formula & space group & theory & remark & E$_f$ [eV/atom] \\
\hline
ordered As$_2$Te$_{1.5}$S$_{1.5}$ & #8 & DFT (LDA) & doubtful: it includes the strain energy of another functional's geometry & -0.08 \\
MoCoGe & #62 & SevenNet-l3i5 (machine-learned potential) & - & -0.25 \\
Ca3PdAl3Ge2 & P-62m & DFT-PBEsol & - & -0.68 \\
ordered Mg$_{0.5}$Zn$_{0.25}$Cd$_{0.25}$S & #8 & MS-B86bl & - & -1.03 \\